First-principles data

## Si substituting for Ni at the Σ3 (111)[1-10] symmetric tilt grain boundary in CsCl-type NiAl, 3.52 solute atoms per nm²
r²SCAN results
nearest-neighbor Si-Ni distance (shortest): 2.20 Å
nearest-neighbor Si-Al distance (shortest): 2.55 Å
net atomic charge of the Si solute from Bader analysis: -1.24 e
segregation-induced normal expansion of the grain boundary, relative to the undecorated boundary: 0.15 Å